Computed values

Formula & Space group & Case & Theory & Remark & Result \\
\hline
amorphous indium gallium zinc oxide with an atomic ratio of In:Ga:Zn = 1:4:1 & - & O atom (bonded to 2 Ga and 1 Zn at 1.81 to 1.91 Å), non-defective cell, melt-quench realization 4 & r2SCAN & such values missed their lab check; a learned potential made the glass & NQCC C_Q for ¹⁷O 6.04 MHz; asymmetry η$_{Q}$ of the quadrupole coupling tensor 0.59 \\
Mo$_{2}$C & Pbcn & vacancy-mediated migration of Ta, on the Mo site, paired with a V_Mo, axes a < c < b, rich limits from the pure elements or spontaneous vacancy formation, competing phases ignored & optB86b-vdW on r2SCAN geometries & the same calculation in r2SCAN missed its lab check; diffusion in real samples may be far faster & activation energy of diffusion with equilibrium vacancies, Mo-rich 5.36 eV; activation energy of diffusion with equilibrium vacancies, C-rich 5.08 eV \\
1,3-CHD on Ru(0001) with 5.9 preadsorbed CH$_{3}$ per nm² & - & 1.02 nm² cell, chd: 1,3-cyclohexadiene & rev-vdW-DF2 & - & q$_{Bader}$(ads) -0.36 e; adsorption-induced work function shift Δφ 0.08 eV; highest harmonic wavenumber of the adsorbate 3135 1/cm \\
the reaction CH3C(C)NCCHN* → CH3C(C)NC* + HCN* on Al/Co-terminated CoAl(110) precovered with 14.3 Al per nm² & - & 0.91 nm² cell & harmonic transition-state theory on RPBE//rev-vdW-DF2 & the barrier may be too high, as the path starts above the reactants' lowest state; the surface itself rearranges; the barrier may be too low, as DFT didn't follow the whole path & log10 of the reverse rate coefficient in s⁻¹ per surface site at 300 °C, for unit coverages of the reacting species 4.2 \\
adatom of Cl on free-standing monolayer ZrNCl (β) & - & - & r2SCAN+rVV10 & not checked against measurements & E$_{form}$ (neutral, from Cl$_{2}$ gas) 1.04 eV \\
bare Si(111), with adatoms and rest atoms (2×2) & - & one impact of a neutral 25 eV Ar atom, impinging normally, impact parameters 1.28 Å (Si, 1.3 Å below the top) and 1.35 Å (Si, 1.8 Å below the top), slab 0 K, depth below the host's uppermost atom, negative if above & r2SCAN molecular dynamics & one trajectory, not a mean & depth of the impinging particle after 1.2 fs of simulation time -2.27 Å; depth of the impinging particle after 7.1 fs of simulation time -1.62 Å; depth of the impinging particle after 13 fs of simulation time -0.97 Å; depth of the impinging particle after 19.2 fs of simulation time -0.32 Å; depth of the impinging particle after 25.9 fs of simulation time 0.31 Å; depth of the impinging particle after 27.4 fs of simulation time 0.44 Å \\
amorphous In-Zn oxide (In:Zn = 2:1) & - & O atom (bonded to 1 In and 3 Zn; to 2 In and 3 Zn without the defect; 3.71 Å from the defect) at interstitial H (charge -1; as H on metal; nearest metals In at 1.8 Å, Zn at 2.2 Å, Zn at 2.5 Å, In at 2.7 Å and In at 3.0 Å) & r2SCAN & not checked against measurements; a learned potential made the glass; usually not the lowest form at this charge; includes a lasting rearrangement of the glass; without the cell's charged background, about 0.2 eV higher per unit of positive charge; with the core hole its sign may differ & initial-state oxygen 1s core-electron binding energy minus its mean value in the film without defects -0.06 eV; initial-state oxygen 1s core-electron binding energy minus that of the same atom without the defect 0.05 eV \\
zinc blende InP & F$\bar{4}$3m & point defect Ni$_{In}$, M$_{tot}$ = 3 μ_B at q = 0, M$_{tot}$ = 2 μ_B at q = -1 & r2SCAN & such values missed their lab check & relaxation energy in charge state 0, from the equilibrium geometry of charge state -1 0.13 eV; Huang-Rhys parameter for charge state 0, from the relaxed geometry of charge state -1 8.4; energy of the effective phonon mode at charge 0, 1D configuration coordinate for the 0/-1 transition 14 meV; relaxation energy in charge state -1, from the equilibrium geometry of charge state 0 0.14 eV; Huang-Rhys parameter for charge state -1, from the relaxed geometry of charge state 0 8.5; energy of the effective phonon mode at charge -1, 1D configuration coordinate for the 0/-1 transition 14 meV \\
amorphous Si$_{3}$N$_{4}$ functionalized with NH$_{2}$ (4.3/nm²) and NH (4.3/nm²) & - & etch step (*N)2SiF2 + HF(g) → (*N)SiF3 + *NH (HF breaking the Si-N back bond; once the site has reacted with 1 HF), Si site, starting coordination 2 F (1.59, 1.61 Å) + 2 N (1.73, 1.75 Å), rupture of the 1.73 Å bond, lateral cell area 1.16 nm² & RPBE//r2SCAN+rVV10 & not checked against measurements; a proton is already shared or passed in the adsorbed state; one patch of a glass that a learned potential made; one site of one small amorphous model; the surface is metastable, as it has a lower form & adsorption energy of the pre-reaction complex (negative if exothermic) -0.36 eV \\
clean rutile SnO$_{2}$(110) & - & ordered monolayer of the phosphonic acid C4H11O3P (R-PO(OH)2 → RPO3H* + H*, R = butyl, H* on a surface anion), 2.33 molecules/nm², 1 per cell & BEEF-vdW on rev-vdW-DF2 geometries & not checked against measurements; sensitive to the slab's thickness; protons moved, so the layer isn't quite the equation's product & monolayer formation energy per molecule from the uncoated substrate and the vapor (negative values favorable) -3.30 eV \\
PbF$_{2}$(s) & Fm-3m & etch reaction PbF2(s) + HI(g) → PbFI(g) + HF(g) & r2SCAN+rVV10 & - & energy of the overall reaction per atom removed 1.92 eV \\
F-loss step HfNF(a) → HfN(a) + F(a) on the Hf/N-terminated HfN(100) slab & - & - & harmonic transition-state theory on optB88-vdW//rev-vdW-DF2 & the same calculation in rev-vdW-DF2 missed its lab check on barriers & log10 of the forward rate constant in s⁻¹ at 200 °C 1.0; log10 of the forward rate constant in s⁻¹ at 300 °C 3.0; log10 of the forward rate constant in s⁻¹ at 400 °C 4.5; log10 of the reverse rate coefficient in s⁻¹ per surface site at 300 °C, for unit coverages of the reacting species 6.2 \\
reaction SiHCl$_{3}$* → SiCl$_{3}$* + H* on Si-terminated MnP-type RhSi(011) (axes b < a < c) precovered with 20.2 Rh per nm² & - & 1.58 nm² surface supercell & harmonic transition-state theory on rev-vdW-DF2 & this method missed its lab check on clean surfaces' barriers; an adsorbed state may be short-lived; it may split as it lands; the path may rise further; only an estimate, as no saddle converged; may be too fast, as any rise to the separated fragments isn't counted; further bonds break past the saddle & log10 of the forward rate constant in s⁻¹ at 200 °C 10.6; log10 of the forward rate constant in s⁻¹ at 300 °C 10.9; log10 of the forward rate constant in s⁻¹ at 400 °C 11.2 \\
a-In-Ga-O (cation ratio In:Ga = 2:1) & - & metal atom (of those within 4 Å) whose 1s level changes most at interstitial H (charge +1) & r2SCAN ΔSCF & not checked against measurements; a learned potential made the glass; without the cell's charged background, about 0.2 eV higher per unit of positive charge; some sites include a lasting rearrangement of the glass & mean shift in Ga 2p core-electron binding energy (ΔCEBE) across 14 sites where the atom is gallium, measured from that element's average in the defect-free film 0.15 eV; minimum Ga 2p core-level binding-energy shift over 14 Ga sites (relative to the Ga mean in the defect-free film) -0.30 eV; shift in Ga 2p core-electron binding energy (ΔCEBE) from the Ga average of the film without defects, maximum of 14 gallium sites 0.35 eV; Ga 2p ⟨ΔE$_{b}$⟩ over the 7 sites with bonds to 4 O (zero at the mean Ga binding energy of the film without defects) 0.12 eV; Ga 2p ⟨ΔE$_{b}$⟩ over the 4 sites with bonds to 5 O (zero at the mean Ga binding energy of the film without defects) 0.17 eV; Ga 2p ⟨ΔE$_{b}$⟩ over the 3 sites with bonds to 6 O (zero at the mean Ga binding energy of the film without defects) 0.21 eV \\
wurtzite GaN & - & Fe$_{Ga}$–As$_{N}$, charge +1, spin 2, about C3v symmetry, nucleus: Fe with 3 N at 1.91 Å and 1 As at 2.30 Å, part of the defect and with the most spin & DD-PBE0 on HSE06 geometries & transition-metal guests' couplings missed their lab check; may be spin-contaminated; the orbital term is left out, and may be large & ⁵⁷Fe isotropic HFC constant -10.2 MHz; iron-57 axial hyperfine constant (A∥ − A$_{iso}$)/2 -3.04 MHz \\
first intermediate in the aqueous cleavage of the Si-O bond of Si(OH)3-OB(OH)3⁻ (a cluster model of borosilicate glass) by water (helped by NH3) & - & 3 further explicit waters, etchant at 1 mol/L, associative path; at this point: adduct & B3LYP-D4/C-PCM & - & Si–O distance to the leaving group 1.773 Å \\